## InSc4Y2N7 (Imm2), neutral nitrogen monovacancy (VN) (site 4 of 7), 28-atom cell, μi = μi(pure element)
MS1 results
remark: doubtful: it includes the strain energy of another functional's geometry
formation energy: 3.8 eV

## Cu5PtPd (Cm)
PBEsol results
volume: 13 Å³ per atom

## NiAu3 (P4/mmm), (110) surface, 8.2 Å film
HSE06 results
calculated band gap: 0.0 eV

## PdCo5 (P4/mmm)
r2SCAN results
density of states within about 0.4 eV of the Fermi level: 0.805 states/eV per atom
spin polarisation near the Fermi level: -65.84 %
largest spin moment on one atom: 1.986 μB

## copper diselenide (P63/mmc)
HSE06 results
density of states within about 0.2 eV of the Fermi level: 0.408 states/eV per atom

## CuRb2Cl2Br2 (0 0 1) (Cmce), thickness t = 7.1 Å
LDA results
ionization energy: 6.3 eV

## Zr2Hf3C5 (I4/mmm)
PBEsol results
remark: without LO-TO splitting
highest zone-center phonon: 604 cm⁻¹

## Co4Cr3Mn5Ge4 (P-43m)
PBEsol results
remark: doubtful
volume: 11 Å³ per atom

## LiK2Sb (Cmcm)
PBEsol+D3 results
remark: doubtful: it includes the strain energy of another functional's geometry
formation energy: -0.5 eV per atom

## Cu3Au-type Ir3Nb, hafnium substituting for iridium (HfIr), site fraction 1/24
PBEsol+DMFT results
largest lasting moment of a d shell in the paramagnet: 0.075 μB
largest instantaneous moment of a d shell: 1.696 μB

## Pt3Si (Pnma), Sb substituting for Si, 1 in 8
PBEsol results
substitution energy: 2.1 eV

## Ga2Au2CaSr (11-20) (P-3m1), thickness t = 6.8 Å
PET-MAD-S 1.6 (machine-learned potential) results
surface energy: 1.0 J/m²